C on Al's site next to Cl on O's site in alpha-Al2O3 (space group R-3c) (charge +1, spin 1/2, about C1 symmetry, nucleus: Al with 6 O at 1.85 to 2.17 Å, 2.8 Å from the atom with the most spin) was studied in r²SCAN on HSE06 geometries (remark: the isotropic part lacks core polarization), where its ²⁷Al Fermi contact coupling A_iso equals 12.2 MHz and its axial part b of the aluminum-27 hyperfine interaction (A∥ = A_iso + 2b) equals 1.21 MHz.
Copper substituting for iridium (CuIr) in AlIr (space group Pm-3m, cubic) was studied in r2SCAN (remark: not checked against measurements; the ideal crystal is unstable in this method; may not be converged with the cell's size), where its heat of solution of copper (references: bulk Cu and bulk Ir) equals 1.28 eV.
a two-Si-coordinated N dangling bond with extra H near the interface of Si3N4 and the polar faces of Al0.25Ga0.75N (amorphous Si3N4 on Al0.25Ga0.75N(0001) (metal polarity), interface 1, 5.4 Å into the Si3N4) was studied in HISS (remark: one site in one model; a lower structure may be missing; a form with H as a separate proton is probably lower; not checked against measurements), where its detachment energy of hydrogen as a free atom, with the charge state staying at 0 equals 4.89 eV and its binding energy of H in the p-type limit (EF at the Al0.25Ga0.75N VBM, free-atom reference, positive if bound) equals 2.80 eV.
Rhenium substituting for silicon (ReSi) in 4H-silicon carbide (4H polytype, charge 0, spin 1/2, on the hexagonal site of Si, about Cs symmetry, nucleus: Si with 4 C at 1.88 to 1.89 Å, 3.13 Å from the atom with the most spin) was studied in HSE06 (remark: a mean over unlike nuclei or directions; the isotropic part lacks core polarization), where its ²⁹Si principal hyperfine coupling constant (smallest in magnitude) equals -47.0 MHz, its middle principal silicon-29 HFC value by magnitude equals -47.0 MHz and its ²⁹Si A-tensor eigenvalue of greatest magnitude equals -57.0 MHz.